DFT results

[r²SCAN+rVV10] a free-standing (001) film of 6 cation layers cut from antipolar orthorhombic (Pbca) HfO2, indexed on a 10.0 × 5.2 × 5.0 Å cell, at +1.5% biaxial strain, bare (remark: not checked against measurements; it may have no barrier to the lower form; only metastable): surface stress f along the 5.29 Å cell axis (f > 0 for tension) = -0.46 N/m, surface stress perpendicular to the 5.29 Å cell edge (tensile positive) = 0.11 N/m, absolute in-plane shear surface stress parallel to the 5.29 Å cell edge = 0.00 N/m